Task: estimate the r²SCAN on HSE06 geometries result for F on C's site next to a vacancy of C in 4H-SiC (P63mc) (4H polytype, charge +2, spin 1/2, on the quasi-cubic site of C and the quasi-cubic site of C, about C1 symmetry, nucleus: C with 4 Si at 1.87 to 2.04 Å, 3.4 Å from the atom with the most spin, mean of 2 alike) (remark: in a test radical the isotropic part was over 25% off the all-electron value).
Answer: isotropic ¹³C hyperfine coupling constant 39.5 MHz and dipolar part of the ¹³C hyperfine interaction, (A∥ − A_iso)/2 4.29 MHz